DFT results

AlB2-type HfB$_{2}$ by DFT (r2SCAN) -> resistivity rise at 300 K 0.50 % per K, resistivity at 77 K 0.42 μΩ cm, resistivity of 8nm wire along best of three axes at 300 K 28 μΩ cm, current weighted mean free path at 300 K 46 nm, Drude lifetime at 300 K 41 fs, electronic thermal conductivity by Wiedemann Franz at 300 K 140 W/(m K)
Ag2PdF6 (space group P42/mnm), electrons by HSE06 + spin-orbit coupling -> Seebeck coefficient at 300 K (doping 1e+18 per cm³) -649 μV/K, Seebeck coefficient at 300 K (doping 1e+19 per cm³) -451 μV/K, Seebeck coefficient at 300 K (doping 1e+20 per cm³) -252 μV/K, Seebeck coefficient at 300 K (doping 1e+21 per cm³) -65 μV/K
6H-perovskite Ba$_{3}$CaSb$_{2}$O$_{9}$, holes by HSE06 + spin-orbit coupling (remark: The holes are so heavy that they may hop rather than move in bands, which the calculation assumes) -> Seebeck coefficient at 300 K (doping 1e+18 per cm³) 752 μV/K, Seebeck coefficient at 300 K (doping 1e+19 per cm³) 554 μV/K, Seebeck coefficient at 300 K (doping 1e+20 per cm³) 357 μV/K, Seebeck coefficient at 300 K (doping 1e+21 per cm³) 168 μV/K
tetragonal Cu$_{2}$CdGeTe$_{4}$ (space group I-42m) by r2SCAN+rVV10 -> mean linear thermal expansion (100 K) 5.9 ppm/K, mean linear thermal expansion (200 K) 8.6 ppm/K, mean linear thermal expansion (300 K) 9.2 ppm/K, mean linear thermal expansion (400 K) 9.5 ppm/K, mean linear thermal expansion (500 K) 9.6 ppm/K, mean linear thermal expansion (700 K) 9.8 ppm/K
rock-salt CsBr (space group Fm-3m), holes by HSE06 + spin-orbit coupling -> highest power factor over relaxation time (300 K) 33 ×10¹⁰ W/(m K² s), highest power factor over relaxation time (600 K) 48 ×10¹⁰ W/(m K² s), highest power factor over relaxation time (900 K) 50 ×10¹⁰ W/(m K² s)
monoclinic Sm$_{4}$N$_{2}$S$_{3}$ (space group C2/m), holes by hybrid DFT (HSE06) -> highest power factor over relaxation time (300 K) 6.6 ×10¹⁰ W/(m K² s), highest power factor over relaxation time (600 K) 17 ×10¹⁰ W/(m K² s), highest power factor over relaxation time (900 K) 27 ×10¹⁰ W/(m K² s)
monoclinic Y$_{2}$MgZrO$_{6}$ (space group P2$_{1}$/c), holes by r2SCAN + spin-orbit coupling -> Seebeck coefficient at 300 K (doping 1e+18 per cm³) 662 μV/K, Seebeck coefficient at 300 K (doping 1e+19 per cm³) 465 μV/K, Seebeck coefficient at 300 K (doping 1e+20 per cm³) 274 μV/K, Seebeck coefficient at 300 K (doping 1e+21 per cm³) 120 μV/K
orthorhombic MoCr$_{2}$Si$_{6}$ (space group C222) by DFT (r2SCAN) -> rms displacement along one axis at 0 K (Mo) 0.028 Å, rms displacement along one axis at 0 K (Cr) 0.035 Å, rms displacement along one axis at 0 K (Si) 0.045 Å
In2SiTe6 (space group C2/c), holes by r2SCAN + spin-orbit coupling (remark: The undoped crystal's own electrons and holes change the coefficient by 10 μV/K or more up to 10¹⁹ per cm³ at 900 K, and the second set's often at heavier doping and lower temperature too. Those values, of which some even have their sign reversed, hang on the gap, and on giving electrons and holes the same relaxation time. r2SCAN usually makes a gap too narrow. HSE06 gives these bands a gap of 1.22 eV) -> Seebeck coefficient at 600 K (doping 1e+18 per cm³) 678 μV/K, Seebeck coefficient at 600 K (doping 1e+19 per cm³) 489 μV/K, Seebeck coefficient at 600 K (doping 1e+20 per cm³) 292 μV/K, Seebeck coefficient at 600 K (doping 1e+21 per cm³) 103 μV/K
monoclinic Mg$_{2}$MoO$_{4}$(SeO$_{3}$) (space group P2$_{1}$), temperature: 300 K by DFT (r2SCAN) -> frequency below which heat is carried (50%) 44 cm-1, frequency below which heat is carried (90%) 178 cm-1
IrPSe (space group Pca21) by DFT (r2SCAN) -> mean on site force constant (Ir) 339 N/m, mean on site force constant (P) 277 N/m, mean on site force constant (Se) 234 N/m
triclinic NiV$_{3}$O$_{8}$ (space group P1), temperature: 600 K by r2SCAN+U -> cubic forces at classical thermal displacements percent of harmonic 22, four phonon percent of heat carrying phonons scattering 12, tunnelling percent of conductivity 32
TiTa2O6 (space group P42/mnm), at 600 K by r2SCAN+U -> median free path (heat carriers) 13 nm, median speed (heat carriers) 3.0 km/s, median lifetime (heat carriers) 3.8 ps
tetragonal Ba$_{2}$CoSi$_{2}$O$_{7}$ (space group P-42$_{1}$m) by hybrid DFT (HSE06) -> electronic permittivity 2.88, refractive index 1.70, birefringence 0.009, reflectance below the gap 0.067, electronic polarisability 16.9 Å³ per formula unit
trigonal SrTaAsO$_{6}$ (space group P312), temperature: 600 K by DFT (r2SCAN) -> lattice thermal conductivity within one 100 nm grain (a) 2.6 W/(m K), lattice thermal conductivity within one 100 nm grain (b) 2.6 W/(m K), lattice thermal conductivity within one 100 nm grain (c) 1.4 W/(m K)
tetragonal AgCuZnSnSe$_{4}$ (space group I-4) by r2SCAN+rVV10 -> mean on site force constant (Ag) 58 N/m, mean on site force constant (Cu) 61 N/m, mean on site force constant (Zn) 98 N/m, mean on site force constant (Sn) 172 N/m, mean on site force constant (Se) 128 N/m